Ta3Sb5O16 in P-1 was studied in DFT (r2SCAN), where its volume per atom equals 13.5 Å3/atom.